Crystal  Theory  C33 [GPa]  C44 [GPa]  ν_VRH  Polycrystalline P-wave velocity [km/s]  Speed of sound (shear waves, polycrystal) [km/s]  Debye temperature from elastic constants [K]
anti-K2NiF4-type Ca4Bi2O  DFT (PBEsol)  86.76  23.98  0.237  4.081  2.395  267.5